Simulation summary

When alpha-TiO (-3% biaxial strain in (001), no Poisson relaxation) is calculated with PBEsol+U (remark: doubtful: the average over energy may be far from the value at the Fermi level itself, and can even change the other way), the density of states within about 0.2 eV of the Fermi level is 0.291 states/eV per atom. When monoclinic Ge1 Ni1 Pt1 Si1 (P21, monoclinic) (-0.75% axial strain in the [100] direction) is calculated with PBE, the density of states within about 0.2 eV of the Fermi level is 0.420 states/eV per atom, the energy relative to the unstrained cell is 0.240 meV/atom and the uniaxial stress, positive in tension is -0.630 GPa.